First-principles data

Calculations on zinc in an interstitial position (Zn$_{i}$) in zinc blende AlP (F-43m, no. 216) (charge state +2) with PBEsol yield a Zn-P bond length (4 nearest P atoms) of 2.39 Å, a stretching force constant between zinc and each of its 4 nearest phosphorus atoms of 3.8 eV/Å², a Zn-Al bond length (6 nearest Al atoms) of 2.84 Å and a stretching force constant between zinc and each of its 6 nearest aluminum atoms of 1.8 eV/Å².